sodium zinc sulfide (Na6ZnS4) [P63mc]
functional: DFT-PBEsol
heat of formation: -1.07 eV atom⁻¹

TaSi2C3 [Cm]
functional: PET-OMat-S (machine-learned potential)
heat of formation: 0.54 eV atom⁻¹

WMo intermetallic [R-3m]
functional: PET-OMat-S (machine-learned potential)
heat of formation: 0.39 eV atom⁻¹

Sr2SmFe3O8 [P4/mmm]
functional: PBE+U
heat of formation: -2.57 eV atom⁻¹

bismuth manganese telluride (BiMnTe3) [C2/m]
functional: optB88-vdW
heat of formation: -0.08 eV atom⁻¹

ClPRb4 [P-6m2]
functional: optB86b-vdW
remark: doubtful: it includes the strain energy of another functional's geometry
heat of formation: -0.82 eV atom⁻¹

AsB3Sb2 [I-4m2]
functional: DFT-PBEsol
heat of formation: 0.29 eV atom⁻¹

BrMn2N [R-3m]
functional: DFT-PBE
remark: not the ground state
heat of formation: -0.06 eV atom⁻¹

TiRu3Al6 intermetallic [Amm2]
functional: DFT-r2SCAN
heat of formation: -0.61 eV atom⁻¹

CuPt-ordered Ga2PAs [R3m]
functional: DFT-PBEsol
heat of formation: -0.34 eV atom⁻¹

Mo3S4Se4Sn [Pmm2]
functional: PBE+D3(BJ)
heat of formation: -0.54 eV atom⁻¹

barium hafnium oxide (BaHfO2) [R3m]
functional: MACE-MPA-0 (machine-learned potential)
heat of formation: -2.45 eV atom⁻¹

Fe3Pd5 intermetallic [Pm]
functional: MACE-MPA-0 (machine-learned potential)
heat of formation: -0.04 eV atom⁻¹

lithium silver chloride (LiAgCl2) [P4/mmm]
functional: DFT-PBEsol
heat of formation: -1.12 eV atom⁻¹

K5LiS3 [P-62m]
functional: PET-MAD-S 1.6+D3(BJ) (machine-learned potential)
heat of formation: -1.26 eV atom⁻¹

CaHfAu2Sn4 intermetallic [P4/mmm]
functional: PET-OMAD-S (machine-learned potential)
heat of formation: -0.41 eV atom⁻¹

Co2ZnGe [Fm-3m]
functional: DFT-PBE
heat of formation: -0.12 eV atom⁻¹

LaFeS3 [Pm-3m]
functional: PET-OMat-S (machine-learned potential)
heat of formation: -1.08 eV atom⁻¹

Si3As4 [P31c]
functional: PET-MAD-S 1.6 (machine-learned potential)
heat of formation: 0.09 eV atom⁻¹

LaMoO6TlZn [F-43m]
functional: DFT (LDA)
remark: doubtful: it includes the strain energy of another functional's geometry
heat of formation: -2.20 eV atom⁻¹

Al2SSe [P-6m2]
functional: DFT (LDA)
remark: doubtful: it includes the strain energy of another functional's geometry
heat of formation: -0.81 eV atom⁻¹

YAu3 [Pm-3m]
functional: PET-OMat-S (machine-learned potential)
heat of formation: -0.58 eV atom⁻¹

NiCu2Al intermetallic [Cmmm]
functional: DFT-PBE
heat of formation: -0.17 eV atom⁻¹

AsBr4Cs [Cmmm]
functional: PET-OMAD-S (machine-learned potential)
heat of formation: -0.93 eV atom⁻¹